GaInSSe in Cm was studied in PBE0-1/3, where its theoretical electronic band gap equals 2.35 eV.

SnGeSeTe in P21/m was studied in HSE06, where its theoretical electronic band gap equals 0.78 eV.